First-principles data

According to HSE06 at r²SCAN's lattice, the Cl–N complex (Cl_O–N_O) in α-Al2O3 in R-3c (C1 geometry, q = 0) has a mean separation of the defect's nitrogen atom from 3 neighbouring aluminum atoms of 1.851 Å.